Q: What does DFT (r2SCAN) give for Nd₄Ti₂₆N₃₉ (C2/m) (remark: 4f moments left out)?
A: The net moment is 0.00 μB/atom.

Task: estimate the DFT (r2SCAN) result for ordered W₀.₅Mo₀.₅B₂ (P6̄m2) (non-spin-polarized).
Answer: volume 9.5 Å³/atom

Q: What does r2SCAN+U give for a V_O⁰ center in CoScAlO₄ (P2/m) (oxygen chemical potential at its upper limit)?
A: The defect formation energy is 5.35 eV.

Q: What does the study of a defect in HSE06 (with r2SCAN's lattice and size correction) give for an In_Ti center in Bi₂TiO₅ (Cmc2₁)?
A: The defect's donor level by HSE06, below the conduction-band bottom is 3.41 eV, the defect's acceptor level by HSE06, above the valence-band top is 0.51 eV and the defect's deepest level by HSE06, from the nearer band edge is 0.51 eV.

Q: What does hybrid DFT (HSE06) give for SrIn2(P2S6)2 (P2)?
A: The calculated band gap with spin-orbit coupling is 2.74 eV.

Q: What does DFT (r2SCAN) give for Ac₅RuS₄ (C2/m)?
A: The volume is 29.3 Å³/atom.

Q: What does DFT (r2SCAN) give for Co₃Ga₇ (Im3̄m)?
A: The energy of formation is -0.09 eV/atom.

Q: What does r2SCAN+rVV10 give for CsCu₂NbSe₂S₂ (P4̄)?
A: The net moment is 0.00 μB/atom.

Task: estimate the hybrid DFT (HSE06) result for AlZr₂O₄(AsO₄) (I4̄).
Answer: calculated band gap 5.45 eV

Q: What does DFT (r2SCAN) give for a Na₂CuAl₃Si₃(001) slab (Imm2)?
A: The surface energy is 0.26 J/m2.

Q: What does hybrid DFT (HSE06) give for Zn₁₂ScZrTi₄O₇N₁₁ (Pc)?
A: The calculated band gap is 2.98 eV.

Q: What does r2SCAN+rVV10 give for Pb2TeO6 (P312)?
A: The density is 7.77 g/cm³, the energy above competing phases is 11 meV/atom and the cohesive energy is 4.04 eV/atom.

Task: estimate the DFT-LDA result for a ZrNi₄Ge₂(211) slab (P4₂/mnm) (non-spin-polarized).
Answer: surface energy 2.07 J/m2

Task: estimate the DFT (r2SCAN) result for Bi₂Mg₆O₉ (P1̄).
Answer: volume 11.6 Å³/atom

Task: estimate the r2SCAN with the RPA's correction result for L12 NbRh₃.
Answer: mean energy of a set of vacancies with the RPA's correction 2.92 eV

Task: estimate the hybrid DFT (HSE06) result for PmCd₂F₇ (I4/m) (remark: 4f levels left out).
Answer: calculated band gap 6.12 eV